| crystal | space group | system | method | result | experiment |
|---|---|---|---|---|---|
| CdZn3Te4 | Amm2 | +2.4% uniaxial strain along [001], other dimensions held | bond-order (force field) | energy relative to the unstrained cell 3.329 meV/atom; uniaxial stress, positive in tension 1.515 GPa | - |
| γ'-MoC | P6_3/mmc, hexagonal | - | r²SCAN | density 8.605 g/cm³; mean distance to the nearest neighbour 2.193 Å; lattice constant a 2.913 Å; lattice constant c 11.34 Å; mean distance from the C site to its 6 nearest neighbours 2.200 Å | a = 2.932, c = 10.97 Å (γ', TiP type, probably stabilised by oxygen or other impurities); MoC (phase not stated): density = 8.88 g/cm³ (X-ray) |